Calculated properties

Compound, Space group, Case, Method, Result
MnNiZn, I4mm, -, r2SCAN meta-GGA, largest local moment 3.73 μ_B; magnetization 1.32 T; Fermi-level spin polarization magnitude 30 %; magnetic energy difference ΔE = E_other − EFM (lowest-energy other order) 41 meV per magnetic atom
Hf3N4, P-43m, -, DFT (PBE), E_form -1.2 eV/atom
vacancy-ordered double perovskite Cs2SnBr6, Fm-3m, -, r²SCAN+rVV10, ΔE for Br(s) release 1.11 eV per Br atom; first-step mass loss due to Br release 18.5 %
CsNaSn2, P21/c, -, r2SCAN meta-GGA, average volume per atom 43 Å³ per atom
Mn2F7, C2, -, r²SCAN+rVV10, magnetic moment per atom 0.0 Bohr magnetons per atom
Hf3Zr3Te6S4, R-3m, without spin polarization, r²SCAN+rVV10, average volume per atom 26 Å³ per atom
POI3, C2/m, -, rev-vdW-DF2, E_form -0.5 eV/atom
Li4BN2H, Immm, without spin polarization, r2SCAN meta-GGA, E_form -0.8 eV/atom